Simulation summary

BEEF-vdW predicts that hexagonal FeMnGe has a net magnetic moment μ of 1.43 μ_B/atom.
OFR2 gives Y5AgIn4 (space group P4/mmm) (remark: doubtful: it includes the strain energy of another functional's geometry) a formation energy from the elements of -0.52 eV per atom.
DFT-PBEsol gives orthorhombic lithium gallium tin selenide LiGaSnSe4 (space group Aem2, No. 39) (remark: doubtful) a reciprocal of the direction-averaged inverse hole effective mass of 0.773 m₀.
MACE-MPA-0 (machine-learned potential) predicts that rhombohedral barium magnesium tin oxide BaMgSn2O6 (space group R3, No. 146) has a frequency of the lowest Γ-point optical mode (negative values denote imaginary frequencies) of 115.2 cm^-1.